Simulation summary

Zn₃Hg₄Se₂Te₅ in #160
functional: BLYP
remark: doubtful: it includes the strain energy of another functional's geometry
formation energy: -0.4 eV/atom

BeCdSiO4 in I-4
functional: PBEsol+D3(BJ)
remark: doubtful: it includes the strain energy of another functional's geometry
formation energy: -2.4 eV/atom

Pd₃Mg₅ in #65
functional: BEEF-vdW
remark: doubtful: it includes the strain energy of another functional's geometry
formation energy: -0.5 eV/atom

Pd₂SrO₆ in #162
functional: r2SCAN meta-GGA
remark: doubtful: two programs disagree under PBEsol
formation energy: -1.0 eV/atom

LaAlC in Cmcm
functional: rMS-RPBEl
remark: doubtful: it includes the strain energy of another functional's geometry
formation energy: -0.3 eV/atom

Au₂Pd in #63
functional: PET-OMat-S (machine-learned potential)
formation energy: -0.1 eV/atom

SnAuSb in #216
functional: RPA@r2SCAN
formation energy: 0.1 eV/atom

Ni₃Pd₂CoGeSi₅ in #25
functional: r2SCAN meta-GGA
formation energy: -0.3 eV/atom

AlPSnS in P3m1
functional: DFT-LDA
formation energy: -0.4 eV/atom

Ru₄Zr₂NbGe₂Si₂ in #71
functional: r2SCAN meta-GGA
formation energy: -0.7 eV/atom

GeSi₂ in #156
functional: DFT-LDA
remark: doubtful: it includes the strain energy of another functional's geometry
formation energy: 0.0 eV/atom

AgLi₃Cl₄ in #160
functional: WC
remark: doubtful: it includes the strain energy of another functional's geometry
formation energy: -1.5 eV/atom

Al₅Ni₃PtIr in #99
functional: DFT-LDA
remark: doubtful: it includes the strain energy of another functional's geometry
formation energy: -0.8 eV/atom

RuNaO₃ in #11
functional: DFT (PBEsol)
formation energy: -1.2 eV/atom

MnSrTeO₆ in #149
functional: DFT (PBEsol)
formation energy: -1.9 eV/atom

Ti₈SiC₃ in #166
functional: DFT (PBEsol)
formation energy: -0.5 eV/atom

Sn₄Pd₅Ag₃Zr₄ in #215
functional: r2SCAN meta-GGA
formation energy: -0.5 eV/atom

ordered PbHg₁.₅Zn₀.₅S₃ in #156
functional: DFT (PBEsol)
formation energy: -0.3 eV/atom

Sn₃VSe₈ in #164
functional: TM
remark: doubtful: it includes the strain energy of another functional's geometry
formation energy: -0.5 eV/atom

AlGaNi₂CoFeHf₂ in #25
functional: r2SCAN meta-GGA
formation energy: -0.5 eV/atom

FeTl₂BiO₆ in #146
functional: r2SCAN+rVV10
remark: not the ground state
formation energy: -1.1 eV/atom

GaPd₄La in #65
functional: DFT-LDA
remark: doubtful: it includes the strain energy of another functional's geometry
formation energy: -0.8 eV/atom

HfBi₁₂O₂₀ in #197
functional: MACE-MPA-0 (machine-learned potential)
formation energy: -1.6 eV/atom

Ag₂Ba in #191
functional: WC
formation energy: -0.3 eV/atom